DFT results

Within r2SCAN, against HSE06's band edges, an Ag interstitial defect (Ag_i) in eulytine (Bi4Si3O12) is found to have a donor ionisation energy (EC − ED) of 1.52 eV, an acceptor energy level EA measured from the top of the valence band of 3.81 eV and a depth ΔE of the deepest defect level from the closer of Ec and Ev of 1.52 eV.

Within r2SCAN, against HSE06's band edges, interstitial Co in Hf3GeO8 (I-42m) is found to have a donor ionisation energy (EC − ED) of 1.78 eV, an acceptor energy level EA measured from the top of the valence band of 4.65 eV and a depth ΔE of the deepest defect level from the closer of Ec and Ev of 3.09 eV.

Within r2SCAN, against HSE06's band edges, Cu on Ga's site in Sr3Ga2O6 (I4/mmm) is found to have a donor ionisation energy (EC − ED) of 2.18 eV, an acceptor energy level EA measured from the top of the valence band of 1.31 eV and a depth ΔE of the deepest defect level from the closer of Ec and Ev of 1.31 eV.

Within r2SCAN, against HSE06's band edges, a substitutional N impurity at the O site (NO) in B4 ZnO is found to have a donor ionisation energy (EC − ED) of 1.71 eV, a depth ΔE of the deepest defect level from the closer of Ec and Ev of 0.96 eV and a dopant acceptor level above the VBM of 1.57 eV.

A substitutional Ge impurity at the Te site (GeTe) in ordered Mg0.25Cd0.75Te (Amm2) was studied in r2SCAN+rVV10, against HSE06's band edges, where its donor ionisation energy (EC − ED) equals 1.54 eV, its defect luminescence band maximum equals 0.22 eV and its classical carrier capture barrier ΔEb equals 0.05 eV.

Within r2SCAN, against HSE06's band edges, a substitutional Tl impurity at the Mg site (TlMg) in MgZnSi2As4 (I-4) is found to have a donor ionisation energy (EC − ED) of 0.11 eV and a depth ΔE of the deepest defect level from the closer of Ec and Ev of 0.11 eV.

A C interstitial defect (C_i) in MgHgSi2P4 (I-4) was studied in r2SCAN, against HSE06's band edges, where its donor ionisation energy (EC − ED) equals 1.31 eV, its acceptor energy level EA measured from the top of the valence band equals 1.61 eV and its depth ΔE of the deepest defect level from the closer of Ec and Ev equals 0.89 eV.

Bi on Te's site in Cd2Zn2TeSe3 (C2) was studied in r2SCAN+rVV10, against HSE06's band edges, where its donor ionisation energy (EC − ED) equals 1.38 eV, its acceptor energy level EA measured from the top of the valence band equals 0.88 eV, its depth ΔE of the deepest defect level from the closer of Ec and Ev equals 0.88 eV, its defect luminescence band maximum equals 0.64 eV and its classical carrier capture barrier ΔEb equals 0.40 eV.

Within r2SCAN, against HSE06's band edges, a Br interstitial defect (Br_i) in kesterite Cu2BeSnSe4 is found to have a donor ionisation energy (EC − ED) of 0.74 eV, an acceptor energy level EA measured from the top of the valence band of 1.20 eV and a depth ΔE of the deepest defect level from the closer of Ec and Ev of 0.46 eV.

Within r2SCAN, against HSE06's band edges, Te on Bi's site in Bi2(SeO3)2(SeO4) (C2/c) is found to have a donor ionisation energy (EC − ED) of 2.82 eV, an acceptor energy level EA measured from the top of the valence band of 2.17 eV and a depth ΔE of the deepest defect level from the closer of Ec and Ev of 2.17 eV.

A Na interstitial defect (Na_i) in MgBeSn2As4 (I-4) was studied in a hydrogen-like model (on r2SCAN+rVV10's band mass) (remark: a hydrogen-like estimate), where its donor ionisation energy (EC − ED) equals 0.01 eV and its depth ΔE of the deepest defect level from the closer of Ec and Ev equals 0.01 eV.

Within a hydrogen-like model (on r2SCAN+rVV10's band mass), a Ga interstitial defect (Ga_i) in ordered InAs0.75P0.25 (Pmm2) (remark: a hydrogen-like estimate) is found to have a donor ionisation energy (EC − ED) of 0.00 eV.